First-principles data

r2SCAN gives TbPt2Cu3 (P6/mmm) (wavelength: 1240, thickness: 200) a CIELAB yellow-blue coordinate b* of 7, a CIELAB chroma C*_ab of 7, a planar-surface α_s of 33 %, a light transmittance τ_v of a layer of thickness 200 nm under daylight illumination of 0.00 %, a width of the spectral range with hyperbolic behavior of 0.00 eV and a reflectivity difference ΔR between polarisations at λ = 1240 nm of 13 points.